First-principles data

According to r2SCAN on HSE06 geometries, vanadium (V, which isn't a vacancy) on Ti's site in anatase TiO2 (space group I41/amd) (charge +2, spin 1/2, about C1 symmetry, nucleus: Ti with 6 O at 1.88 to 2.23 Å, 2.23 Å from the atom with the most spin) (remark: not checked against measurements; a lower, rearranged state exists; the sign means little, as η is near 1) has a nuclear quadrupole coupling constant C$_Q$ of ⁴⁷Ti of 23.1 MHz.